Simulation summary

Task: estimate the rev-vdW-DF2 result for NH3 adsorbed on Mo(110) precovered with 2.3 (EtCp) per nm² (1.75 nm² cell).
Answer: nearest-neighbour N_ads–Mo_surf distance 2.29 Å and N–H bond length in the adsorbate 1.02 Å